Task: estimate the LDA result for MgHg3SeSTe2 in Cm (remark: doubtful: it includes the strain energy of another functional's geometry).
Answer: formation energy -0.4 eV per atom